Q: What does r2SCAN+rVV10 give for Rb₂Li₂CaBr₆ (C2/m)?
A: The m_e* at 3° from the ab-plane normal is 0.36 m0, the effective electron mass at 3° to the a direction is 0.40 m0 and the electron effective mass along b is 0.42 m0.

Task: estimate the r2SCAN+rVV10 result for RbPCl6 (C2/c).
Answer: effective electron mass at 11° to the a* axis 1.9 m0, m_e* (11° from [001]) 5.2 m0 and electron effective mass along b 5.7 m0

Task: estimate the r2SCAN+rVV10 result for C₃H₆NO₅PZn (P2₁/c).
Answer: m_e* at 6° from the ab-plane normal 1.9 m0, electron effective mass along b 3.2 m0 and effective electron mass at 6° to the a direction 11 m0

Q: What does r2SCAN+rVV10 give for NbTeSeI₂ (C2/m)?
A: The m_e* (18° from [001]) is 0.32 m0, the electron effective mass along b is 1.1 m0 and the effective electron mass at 18° to the a* axis is 2.6 m0.

Q: What does r2SCAN+rVV10 give for PrNdCl3 (C2/m)?
A: The electron effective mass along b is 1.1 m0, the m_e* at 11° from the ab-plane normal is 1.8 m0 and the effective electron mass at 11° to the a direction is 6.0 m0.

Q: What does r2SCAN+rVV10 give for Sr₂HgSbP (Cmc2₁)?
A: The electron effective mass along b is 0.083 m0, the m_e* along c is 0.17 m0 and the effective electron mass in the a direction is 0.19 m0.

Q: What does r2SCAN+rVV10 give for C₆H₆N₆S (P2₁/c)?
A: The electron effective mass along b is 4.0 m0, the effective electron mass at 2° to the a direction is 4.5 m0 and the m_e* at 2° from the ab-plane normal is 6.3 m0.

Q: What does r2SCAN+U+rVV10 give for Cs₄FeO₃ (P1̄)?
A: The electron effective mass at 11° from [110] is 0.45 m0, the electron effective mass at 18° from [11̄0] is 0.48 m0 and the m_e* at 19° from the ab-plane normal is 0.61 m0.

Q: What does r2SCAN+U give for TlFe3F9 (Amm2)?
A: The effective electron mass in the a direction is 38 m0 and the m_e* along c is 39 m0.

Q: What does r2SCAN give for Ca2BiScO6 (P21/c)?
A: The m_e* at 9° from the ab-plane normal is 0.67 m0, the electron effective mass along b is 0.70 m0 and the effective electron mass at 9° to the a direction is 1.0 m0.

Task: estimate the r2SCAN+rVV10 result for C₅H₃N₃ (P2₁2₁2₁).
Answer: electron effective mass along b 3.5 m0, effective electron mass in the a direction 5.0 m0 and m_e* along c 20 m0

Q: What does r2SCAN+U+rVV10 give for MgMnIn₂Br₆ (P1̄)?
A: The electron effective mass at 3° from [110] is 0.33 m0, the electron effective mass at 18° from [11̄0] is 0.46 m0 and the m_e* at 18° from the ab-plane normal is 0.61 m0.

Task: estimate the r2SCAN+rVV10 result for NaTl₃Ce₂S₆ (C2/m).
Answer: effective electron mass in the a direction 49 m0

Q: What does r2SCAN+rVV10 give for Cs₄NiP₂S₈ (P1̄)?
A: The electron effective mass at 3° from [101̄] is 1.7 m0 and the electron effective mass at 21° from [101] is 23 m0.

Task: estimate the r2SCAN result for Ca₃H₅Br (Cmcm).
Answer: electron effective mass along b 0.63 m0, m_e* along c 0.87 m0 and effective electron mass in the a direction 0.87 m0

Task: estimate the r2SCAN+rVV10 result for Ba3As2S8 (P21/c).
Answer: m_e* at 2° from the ab-plane normal 0.52 m0, electron effective mass along b 0.68 m0 and effective electron mass at 2° to the a direction 1.3 m0

Q: What does r2SCAN+rVV10 give for BaCa2As2 (P-3m1)?
A: The m_n* parallel to the (001) plane is 0.53 m0 and the m_e* along c is 0.85 m0.

Task: estimate the r2SCAN+rVV10 result for CsP₁₅ (P1̄).
Answer: electron effective mass at 12° from [11̄0] 0.68 m0, electron effective mass at 17° from [110] 1.6 m0 and m_e* at 14° from the ab-plane normal 2.2 m0

Q: What does r2SCAN+rVV10 give for K3Er2YSe6 (C2/m)?
A: The effective electron mass in the a direction is 0.46 m0, the electron effective mass along b is 0.46 m0 and the electron effective mass perpendicular to the ab plane is 0.72 m0.

Q: What does r2SCAN+rVV10 give for C₂H₃O₃PPb (R3̄)?
A: The m_n* parallel to the (001) plane is 9.5 m0 and the m_e* along c is 8.8 m0.

Q: What does r2SCAN give for aluminium monoxycarbide (R3̄m)?
A: The m_n* parallel to the (001) plane is 0.40 m0 and the m_e* along c is 0.22 m0.

Task: estimate the r2SCAN+rVV10 result for Rb2ZrSe3 (Cmcm).
Answer: m_e* along c 0.27 m0, effective electron mass in the a direction 2.8 m0 and electron effective mass along b 7.2 m0

Q: What does r2SCAN+rVV10 give for RbLaTeSe (R3m)?
A: The m_n* parallel to the (001) plane is 0.61 m0 and the m_e* along c is 0.71 m0.

Q: What does r2SCAN give for RbGe₃TaO₉ (P6̄c2)?
A: The m_n* parallel to the (001) plane is 0.78 m0 and the m_e* along c is 0.40 m0.

Task: estimate the r2SCAN+rVV10 result for KTmGeCl₆ (P312).
Answer: m_n* parallel to the (001) plane 1.5 m0 and m_e* along c 1.3 m0

Task: estimate the r2SCAN result for AgAlS2 (P3m1).
Answer: m_n* parallel to the (001) plane 0.33 m0 and m_e* along c 0.20 m0

Q: What does r2SCAN give for AgTa₃O₈ (Ibam)?
A: The effective electron mass in the a direction is 0.54 m0, the m_e* along c is 1.7 m0 and the electron effective mass along b is 4.6 m0.

Q: What does r2SCAN+rVV10 give for Sr₂ZnSbP (P2₁/m)?
A: The electron effective mass along b is 0.50 m0, the effective electron mass at 10° to the a* axis is 0.55 m0 and the m_e* (10° from [001]) is 1.1 m0.

Q: What does r2SCAN+rVV10 give for LiTlS (P4/nmm)?
A: The m_n* parallel to the (001) plane is 0.26 m0 and the m_e* along c is 0.33 m0.

Q: What does r2SCAN give for Na₆PuO₆ (R3̄)?
A: The m_n* parallel to the (001) plane is 18 m0 and the m_e* along c is 29 m0.

Task: estimate the r2SCAN+rVV10 result for C8H12ClN3O3S (P21).
Answer: effective electron mass at 4° to the a direction 4.3 m0, electron effective mass along b 16 m0 and m_e* at 4° from the ab-plane normal 22 m0

Task: estimate the r2SCAN+rVV10 result for Fr₂LiAlP₂ (Ibam).
Answer: m_e* along c 0.23 m0, effective electron mass in the a direction 0.25 m0 and electron effective mass along b 0.38 m0